Computed values

HSEsol gives Cs₂BiCuCl₆ (P4/mmm) a net magnetic moment μ of 0.00 μ_B/atom.